Simulation summary

compound & symmetry & theory & result \\
\hline
K$_2$(H$_6$TeO$_6$)(SeO$_4$) & No. 15 & r2SCAN meta-GGA & Bader partial charge averaged over K sites 0.90 e; Bader partial charge averaged over H sites 0.63 e; Bader partial charge averaged over Te sites 3.48 e; Bader partial charge averaged over Se sites 2.95 e; Bader partial charge averaged over O sites -1.20 e \\
CsLaHgS$_3$ & No. 63 & r2SCAN+rVV10 & Bader partial charge averaged over Cs sites 0.83 e; Bader partial charge averaged over La sites 1.92 e; Bader partial charge averaged over Hg sites 0.38 e; Bader partial charge averaged over S sites -1.04 e \\
CaLa$_8$S$_{12}$ & No. 9 & r2SCAN meta-GGA & Bader partial charge averaged over Ca sites 1.53 e; Bader partial charge averaged over La sites 1.83 e; Bader partial charge averaged over S sites -1.34 e \\
C$_2$H$_5$ClN$_4$ & No. 14 & r2SCAN+rVV10 & Bader partial charge averaged over C sites 1.09 e; Bader partial charge averaged over H sites 0.38 e; Bader partial charge averaged over N sites -0.83 e; Bader partial charge averaged over Cl sites -0.77 e \\
CaRhGa & Pnma & r2SCAN meta-GGA & Bader partial charge averaged over Ca sites 1.35 e; Bader partial charge averaged over Rh sites -1.24 e; Bader partial charge averaged over Ga sites -0.10 e \\
C10H8ClN3O4 & P21 & r2SCAN+rVV10 & Bader partial charge averaged over C sites 0.41 e; Bader partial charge averaged over H sites 0.25 e; Bader partial charge averaged over O sites -0.88 e; Bader partial charge averaged over N sites -0.79 e; Bader partial charge averaged over Cl sites -0.22 e \\
Mn$_2$CoRu & No. 44 & r2SCAN meta-GGA & Bader partial charge averaged over Mn sites 0.50 e; Bader partial charge averaged over Co sites -0.19 e; Bader partial charge averaged over Ru sites -0.81 e \\
La$_4$Zn$_3$O$_9$ & No. 62 & r2SCAN meta-GGA & Bader partial charge averaged over La sites 2.12 e; Bader partial charge averaged over Zn sites 1.29 e; Bader partial charge averaged over O sites -1.37 e \\